Computed values

Al₃Li with 2.4% V substituted for Li / our DFT code (PBE) / APB energy on the glide plane 142 mJ/m² / anti-phase boundary (APB) energy on the cross-slip plane 69 mJ/m² / relative change in unit-cell parameter caused by the solute -0.452 %
Al₃Sc with 3% Li substituted for Sc / VASP (PBEsol), unrelaxed / APB energy on the glide plane 655 mJ/m² / anti-phase boundary (APB) energy on the cross-slip plane 536 mJ/m² / relative change in unit-cell parameter caused by the solute -0.117 %
RuAl with 6% Ti substituted for Al / our DFT code (PBE) / APB energy on the glide plane 663 mJ/m² / anti-phase boundary (APB) energy on the cross-slip plane 926 mJ/m² / relative change in unit-cell parameter caused by the solute 0.327 %
Al3Li with 5.5% Be for Li / PBE / APB energy on the glide plane 72 mJ/m² / anti-phase boundary (APB) energy on the cross-slip plane 52 mJ/m² / relative change in unit-cell parameter caused by the solute -0.709 % / site-exchange energy 0.00 eV